DFT results

Compound & Symmetry & System & Method & Remark & Result \\
\hline
HfZrS3Te & P3m1 & - & vdW-DF-C09 & - & DOS near E_F (about ±0.2 eV) 0.263 states/eV per atom \\
CaSn2Te3 & P-3m1 & under biaxial strain of +2% in the (0001) plane & LDA & - & calculated smallest direct gap 0.417 eV \\
BaBi2 & Cmcm & - & r2SCAN & - & formation energy -0.76 eV per atom \\
AuBi2Zr6 & P-62m & - & PBEsol & without LO-TO splitting & highest optical phonon frequency at Γ 203 cm-1 \\